Simulation summary

At the LAK on r2SCAN geometries level, an O atom (bonded to 3 In and 1 Ga; 3.34 Å from the defect) at interstitial H (charge +1; as a hydroxyl; nearest metals Ga at 2.3 Å, In at 2.7 Å, In at 2.8 Å, Ga at 2.8 Å and In at 3.0 Å) in a-InGaZnO4 (remark: such values missed their lab check; a learned potential made the glass) shows a ¹⁷O NMR quadrupolar coupling parameter C_Q of 2.35 MHz.